Computed values

| Crystal | Case | Method | Result |
|---|---|---|---|
| α-cristobalite SiO$_2$(101) with a single-silanol surface concentration of 4.9 × 10¹⁴ cm⁻² | reaction O-H* + SiH2(NEt2)2 → O-SiH(NEt2)2* + H2 (first ligand exchange), A$_{cell}$ = 1.63 nm² | r2SCAN+rVV10 | H-H distance at the transition state (a bond that the reaction forms) 1.16 Å; saddle-point distance R(Si···O) of the bond formed in the reaction 1.85 Å; TS bond length of the scissile O-H bond 1.12 Å; TS bond length of the scissile Si-H bond 1.68 Å; TS imaginary frequency (lower bound) 1070 cm⁻¹ |
| Al bearing 2 CH$_3$CH(CH$_2$)CH$_3$ ligands, adsorbed on the mixed Al–Ni-terminated (110) facet of NiAl | - | rev-vdW-DF2 | smallest bond length between Al of the adsorbate and Ni of the surface 2.49 Å; nearest-neighbor distance from adsorbate Al to surface Al 2.90 Å; maximum Al-C bond length within the adsorbate 2.03 Å; maximum C-C bond length within the adsorbate 1.54 Å |